First-principles data

1. tetragonal perovskite PbTiO3, substitutional As on the O site, substitutional site 1b, coordination number 1 with Ti ligands, mean bond length at the site 1.76 Å: DFT-r2SCAN net atomic charge of As from Bader analysis, defect charge state +7 2.47 e